Computed values

1. NaLi2Rh3S6 (R-3): PET-OMat-S (machine-learned potential) volume 16.8 Å³ per atom
2. Fr2BiF6 (P-3m1): PET-MAD-S 1.6 (machine-learned potential) bulk modulus 55 GPa
3. TiNb2Sn(110) surface (F-43m), t_film = 9.3 Å: vdW-DF3-opt2 work function 4.48 eV
4. ZrVAg(100) surface (P4/nmm), t_film = 10.7 Å: r2SCAN density of states within about 0.2 eV of the Fermi level 1.009 states/eV per atom
5. Ti2In2N(10-11) surface (R-3m), t_film = 5.4 Å: LDA (remark: doubtful: it includes the strain energy of another functional's geometry) surface energy 1.93 J/m²
6. CuC4N2H4Cl2 (C2/m), ultrathin sheet, 3-layer slab: r²SCAN+D3(BJ) cleavage energy 0.34 J/m²
7. ZrPt4Hg3Au (Fmm2): PBEsol calculated band gap 0.00 eV
8. In4SiGeO2 (C2): OFR2 (remark: doubtful: it includes the strain energy of another functional's geometry) energy of mixing from In2GeO and In2SiO in the I-42d structure 0.499 meV/atom
9. Mg3PdIn(001) surface (C2/m), t_film = 8.7 Å: SCAN+rVV10 (remark: doubtful: it includes the strain energy of another functional's geometry) surface energy 0.90 J/m²
10. Sc4NS (C2/m), carbon incorporated on the sulfur sublattice (CS), 1/6 substitution: LDA (remark: doubtful: it includes the strain energy of another functional's geometry) substitution energy 2.79 eV
11. Rh2ZnSn4 (R-3m), neutral tin-on-zinc antisite defect (SnZn), cell size N_atoms = 28: r²SCAN+SOC density of states within about 0.4 eV of the Fermi level 0.396 states/eV per atom
12. Mg2YGe2 (I4/mmm), lanthanum incorporated on the yttrium sublattice (LaY), 1/5 substitution: r2SCAN substitution energy -0.56 eV
13. Na6AsBi (P-6m2): PET-MAD-S 1.6 (machine-learned potential) lowest optical phonon at the zone centre (negative if imaginary) 42.40 cm⁻¹
14. Y2IrNi (Amm2): MACE-MPA-0 (machine-learned potential) energy of formation -0.64 eV per atom
15. InAl2AsSb2 (P1): r2SCAN lattice constant a 4.333 Å, lattice constant b 7.523 Å, lattice constant c 11.49 Å
16. Cd5SSe2Te2 (Cm), (010) surface, 4.4 Å film: PBEsol+D3 ionization potential 5.71 eV
17. MnFeGe(010) surface (Pmmn), t_film = 5.7 Å: r2SCAN surface energy 1.70 J/m²
18. MgHgZnCdS4 (Cm): MS-B86bl hole mass (harmonic mean over directions) 0.364 m_e, energy of mixing from Hg2ZnCdS4 and Mg2ZnCdS4 in the Cm structure -3.782 meV/atom
19. Fe11Co5 (P4/mmm), neutral iron vacancy (VFe) (site 3 of 4), 32-atom supercell, Fe-rich conditions: PBEsol defect formation energy 1.88 eV
20. MnRhSb(110) surface (F-43m), t_film = 10.6 Å: PBEsol+DMFT largest lasting moment of a d shell in the paramagnet 3.995 μB, largest instantaneous moment of a d shell 4.077 μB
21. Fe2Pt2PdNi3 (P4mm), lithium incorporated on the nickel sublattice (LiNi) (next to 4 Fe, 6 Ni and 2 Pd), 1/12 substitution: SevenNet-l3i5 (machine-learned potential) (remark: doubtful: it relaxed to a cell whose proportions differ from the given one's by over 8%) substitution energy -0.28 eV
22. CaMnIn4S8 (R3m), gallium incorporated on the indium sublattice (GaIn) (4-fold site), 1/8 substitution: PBEsol (remark: not the ground state) substitution energy 0.21 eV
23. Al12Si(001) surface (Im-3), t_film = 11.4 Å: HISS (remark: doubtful: it includes the strain energy of another functional's geometry) surface energy 0.95 J/m²
24. Mg2CdSe2Te(100) surface (Cmc2_1), t_film = 19.6 Å: HLE16 calculated band gap 3.05 eV
25. Pb2CdO2BrCl (P-1): HSE06 (remark: doubtful: it includes the strain energy of another functional's geometry) energy of mixing from Pb2CdO2Cl2 and Pb2CdO2Br2 in the C2/m structure 0.914 meV/atom
26. Ti4TaAl5 (P2/m): r2SCAN lattice constant a 6.944 Å, lattice constant b 2.817 Å, lattice constant c 8.628 Å, density 5.218 g/cm³, mean distance to the nearest neighbour 2.808 Å, β of the conventional cell 107.0 °
27. YScCu2(110) surface (P4/mmm), t_film = 9.4 Å: HSE06 (remark: doubtful) density of states within about 0.2 eV of the Fermi level 0.767 states/eV per atom
28. BaIrAs2 (Cmcm): PET-OMAD-S (machine-learned potential) lowest optical phonon at the zone centre (negative if imaginary) 63.26 cm⁻¹
29. SrAlGaS4 (I222): SCAN energy of formation -1.53 eV per atom
30. lanthanum dititanate (La2Ti2O7) (C2/m), (110) surface, t_film = 17.3 Å: vdW-DF2 electron affinity 2.83 eV
31. Bi2O2Te (I4/mmm), Rh substituting for Bi, 1 in 10: PBEsol density of states within about 0.4 eV of the Fermi level 0.466 states/eV per atom, spin polarisation near the Fermi level -11.62 %, net spin moment of the cell 1.198 μB, largest spin moment on one atom 0.518 μB
32. V9Te5Se3 (P1): HSE06 calculated band gap 0.00 eV